| crystal | symmetry | functional | result |
|---|---|---|---|
| potassium copper tantalum sulfide KCu2TaS4 | Ama2, No. 40 | DFT-r2SCAN | absolute value of the nuclear quadrupole coupling constant of tantalum 838 MHz; highest nuclear quadrupole resonance frequency of tantalum 179 MHz |
| Nd2GeCl2 | P-3m1, No. 164 | r²SCAN+rVV10 | absolute value of the nuclear quadrupole coupling constant of chlorine 3.12 MHz; highest nuclear quadrupole resonance frequency of chlorine 1.56 MHz |
| rubidium lithium lutetium antimonide Rb2LiLuSb2 | Ibam, No. 72 | r²SCAN+rVV10 | absolute value of the nuclear quadrupole coupling constant of lithium 0.064 MHz; highest nuclear quadrupole resonance frequency of lithium 0.034 MHz; Lu-site Vzz 10.8 ×10²¹ V/m²; Lu quadrupolar asymmetry parameter ηQ 0.87; absolute value of the nuclear quadrupole coupling constant of lutetium 910 MHz; highest nuclear quadrupole resonance frequency of lutetium 179 MHz |
| LaCrZr2N4 | Cmcm | DFT-r2SCAN | absolute value of the nuclear quadrupole coupling constant of chromium 7.64 MHz; highest nuclear quadrupole resonance frequency of chromium 4.32 MHz; Zr-site Vzz -3.53 ×10²¹ V/m²; Zr quadrupolar asymmetry parameter ηQ 0.56; absolute value of the nuclear quadrupole coupling constant of zirconium 15.0 MHz; highest nuclear quadrupole resonance frequency of zirconium 4.27 MHz |
| intermetallic Ti2TaNb8 | C2/m, No. 12 | DFT-r2SCAN | absolute value of the nuclear quadrupole coupling constant of tantalum 177 MHz; highest nuclear quadrupole resonance frequency of tantalum 36.9 MHz |
| intermetallic TiPd8In2 | C2/m, No. 12 | DFT-r2SCAN | absolute value of the nuclear quadrupole coupling constant of indium 86.6 MHz; highest nuclear quadrupole resonance frequency of indium 14.4 MHz |
| C3H12NNaO8P2 | P-1 | r²SCAN+rVV10 | absolute value of the nuclear quadrupole coupling constant of nitrogen 1.12 MHz; highest nuclear quadrupole resonance frequency of nitrogen 0.995 MHz |
| sodium cerium copper chloride NaCeCu2Cl8 | P-1, No. 2 | r²SCAN+U | absolute value of the nuclear quadrupole coupling constant of copper 51.3 MHz; highest nuclear quadrupole resonance frequency of copper 26.0 MHz |
| strontium magnesium zinc fluoride SrMgZnF6 | P-31c, No. 163 | DFT-r2SCAN | absolute value of the nuclear quadrupole coupling constant of magnesium 1.02 MHz; highest nuclear quadrupole resonance frequency of magnesium 0.305 MHz; Zn-site Vzz 1.03 ×10²¹ V/m²; Zn quadrupolar asymmetry parameter ηQ 0.00; absolute value of the nuclear quadrupole coupling constant of zinc 3.04 MHz; highest nuclear quadrupole resonance frequency of zinc 0.912 MHz |
| calcium copper phosphide CaCu2P4 | Fddd, No. 70 | DFT-r2SCAN | absolute value of the nuclear quadrupole coupling constant of copper 9.94 MHz; highest nuclear quadrupole resonance frequency of copper 5.41 MHz; P-site Vzz -9.59 ×10²¹ V/m²; P quadrupolar asymmetry parameter ηQ 0.79 |
| aluminum chromium sulfide Al2CrS4 | I-4, No. 82 | DFT-r2SCAN | absolute value of the nuclear quadrupole coupling constant of sulfur 10.9 MHz; highest nuclear quadrupole resonance frequency of sulfur 5.63 MHz |
| GaSnI2Cl | Cmcm, No. 63 | r²SCAN+rVV10 | absolute value of the nuclear quadrupole coupling constant of chlorine 8.47 MHz; highest nuclear quadrupole resonance frequency of chlorine 4.36 MHz |
| Hg6As2ICl2 | P-1, No. 2 | r²SCAN+rVV10 | absolute value of the nuclear quadrupole coupling constant of iodine 419 MHz; highest nuclear quadrupole resonance frequency of iodine 111 MHz; Cl-site Vzz 13.3 ×10²¹ V/m²; Cl quadrupolar asymmetry parameter ηQ 0.25; absolute value of the nuclear quadrupole coupling constant of chlorine 26.3 MHz; highest nuclear quadrupole resonance frequency of chlorine 13.3 MHz |
| zinc beryllium chloride Zn2BeCl6 | C2/c, No. 15 | r²SCAN+rVV10 | absolute value of the nuclear quadrupole coupling constant of beryllium 0.030 MHz; highest nuclear quadrupole resonance frequency of beryllium 0.017 MHz |
| barium platinum zinc arsenide Ba2Pt6ZnAs | C2/m, No. 12 | DFT-r2SCAN | absolute value of the nuclear quadrupole coupling constant of zinc 27.1 MHz; highest nuclear quadrupole resonance frequency of zinc 8.02 MHz; As-site Vzz 4.52 ×10²¹ V/m²; As quadrupolar asymmetry parameter ηQ 0.72; absolute value of the nuclear quadrupole coupling constant of arsenic 34.0 MHz; highest nuclear quadrupole resonance frequency of arsenic 18.4 MHz |
| LaTaN3 | C2/m | DFT-r2SCAN | absolute value of the nuclear quadrupole coupling constant of tantalum 899 MHz; highest nuclear quadrupole resonance frequency of tantalum 189 MHz |